According to transition-state theory on RPBE//r²SCAN+rVV10, the reaction WF6 → WF5* + F* (dissociative adsorption) on pristine Pt(111) surface (periodic surface cell, 1.07 nm²) (remark: r2SCAN+rVV10 missed its lab check on barriers; a higher saddle may lie on the way; its electronic state is in doubt) has a log10 of the number of barrier crossings per second per free site from the gas at 1 Torr, 100 °C of -27.5, a log10 of the number of barrier crossings per second per free site from the gas at 1 Torr, 200 °C of -21.4, a log10 of the number of barrier crossings per second per free site from the gas at 1 Torr, 300 °C of -17.3 and a log10 of the number of barrier crossings per second per free site from the gas at 1 Torr, 400 °C of -14.4.

According to transition-state theory on rev-vdW-DF2//r²SCAN+rVV10, the reaction O-AlMeCl* + N2H4 → O-AlCl(NHNH2)* + CH4 (co-reactant's ligand exchange; following O-H* + AlMe2Cl → O-AlMeCl* + CH4; the grafted Al is bonded to one O and one OH of the surface) on α-cristobalite SiO2(101) with 4.9 single silanols per nm² (1.63 nm² cell) (remark: r2SCAN+rVV10 missed its lab check on barriers; a lower path may exist) has a log10 of the number of barrier crossings per second per free site from the gas at 1 Torr and 300 °C of 0.6, a log10 of the number of barrier crossings per second per free site from the gas at 1 Torr and 400 °C of 0.7, a log10 of the first-order rate constant in s⁻¹ for barrier crossing from the adsorbed state at 100 °C of -3.8, a log10 of the first-order rate constant in s⁻¹ for barrier crossing from the adsorbed state at 200 °C of -0.5, a log10 of the first-order rate constant in s⁻¹ for barrier crossing from the adsorbed state at 300 °C of 1.6 and a log10 of the first-order rate constant in s⁻¹ for barrier crossing from the adsorbed state at 400 °C of 3.1.

At the transition-state theory on HSE06-D3(BJ)//r²SCAN+rVV10 level, the reaction Si3H8(g) → Si3H7* + H* (dissociative adsorption) at neighbouring atoms of two dimers in one row (bare Si and bare Si) on otherwise H-terminated Si(001)-(2×1) (periodic surface cell, 2.36 nm²) (remark: r2SCAN+rVV10 missed its lab check on barriers) shows a log10 of the number of barrier crossings per second per free site from the gas at 1 Torr, 600 °C of 3.9, a log10 of the number of barrier crossings per second per free site from the gas at 1 Torr, 800 °C of 3.3, a log10 of the number of barrier crossings per second per free site from the gas at 1 Torr, 1000 °C of 2.9, a log₁₀ of the first-order rate constant for reaction from the adsorbed state, in s⁻¹, at 400 °C of 11.1, a log₁₀ of the first-order rate constant for reaction from the adsorbed state, in s⁻¹, at 600 °C of 11.4 and a log₁₀ of the first-order rate constant for reaction from the adsorbed state, in s⁻¹, at 800 °C of 11.6.

According to transition-state theory on HSE06-D3(BJ)//r²SCAN+rVV10, the reaction H(g) + CH3* → CH2* + H2(g) (abstraction by a radical) at a surface Si atom on 4H-SiC(0001) with all other sites capped by H (neighbouring Si site occupied by H, cell area 0.98 nm²) (remark: r2SCAN+rVV10 missed its lab check on barriers) has a log10 of the number of barrier crossings per second per free site from the gas at 1 Torr, 1100 °C of 3.9, a log10 of the number of barrier crossings per second per free site from the gas at 1 Torr, 1350 °C of 4.1 and a log10 of the number of barrier crossings per second per free site from the gas at 1 Torr, 1600 °C of 4.3.